crystal & symmetry & case & method & result \\
\hline
AlTi2N & P63/mmc & Au diffusion via vacancies, on the Al sublattice, in a pair with one Al vacancy & DFT-r2SCAN & local magnetic moment on Au in the transition state 0 Bohr magnetons; V_rel (saddle point) 3.5 Å^3; closest Au-Al contact in the saddle-point configuration 2.76 Å; closest Au-Ti contact in the saddle-point configuration 2.88 Å \\
vanadium aluminum carbide & P63/mmc & Au diffusion via vacancies, on the Al sublattice, in a pair with one Al vacancy & DFT-r2SCAN & local magnetic moment on Au in the transition state 0 Bohr magnetons; V_rel (saddle point) 4.4 Å^3; closest Au-Al contact in the saddle-point configuration 2.65 Å; closest Au-V contact in the saddle-point configuration 2.78 Å \\